Compound & Symmetry & Case & Theory & Result & measured \\
\hline
tetragonal Cu$_{2}$GaBSe$_{4}$ & I-4, No. 82 & temperature: 300 & r2SCAN & lattice thermal conductivity along c at 300 K by the Boltzmann equation in r2SCAN 5.94 W/(m K) & - \\
zincite (zinc monoxide) & - & temperature: 300 & r2SCAN & lattice thermal conductivity along c at 300 K by the Boltzmann equation in r2SCAN 53.01 W/(m K); ratio of the lattice thermal conductivity to the linear expansion at 300 K in r2SCAN 11.63 MW/m & thermal conductivity 54 W/(m K) (single crystal, along c, 300 K) \\
hexagonal Ba$_{3}$GaN$_{3}$ & P6$_{3}$/m, No. 176 & temperature: 300 & r2SCAN & lattice thermal conductivity along c at 300 K by the Boltzmann equation in r2SCAN 3.29 W/(m K) & - \\
trigonal MgH$_{2}$ (magnesium dihydride) & P-3m1, No. 164 & temperature: 300 & r2SCAN+rVV10 & lattice thermal conductivity along c at 300 K by the Boltzmann equation in r2SCAN 3.84 W/(m K) & - \\